First-principles data

* Pt3Si (space group #140): PBEsol density of states within about 0.4 eV of the Fermi level 0.386 states/eV per atom, highest zone-centre vibration of the computed cell 392.7 cm⁻¹
* NbS2 (space group #194): HSE06+D3(BJ) density of states within about 0.4 eV of the Fermi level 0.472 states/eV per atom
* Sr6Ag3AlSn2 (space group #5), -1% uniaxial deformation along [001]: AM05 density of states within about 0.4 eV of the Fermi level 0.696 states/eV per atom
* A15 V3Ge: r2SCAN density of states within about 0.4 eV of the Fermi level 1.200 states/eV per atom, highest zone-centre vibration of the computed cell 278.6 cm⁻¹
* InNiSe2 (space group #187): HSE06 (remark: doubtful) density of states within about 0.4 eV of the Fermi level 0.510 states/eV per atom
* Hf3MoSe5Te3 (space group #156): HISS+SOC density of states within about 0.4 eV of the Fermi level 0.211 states/eV per atom
* NbWMo3 (space group #63): LDA density of states within about 0.4 eV of the Fermi level 0.497 states/eV per atom
* GaAl5N5P (space group P3m1), +1% biaxial strain in the (0001) plane: HSE12 density of states within about 0.4 eV of the Fermi level 0.030 states/eV per atom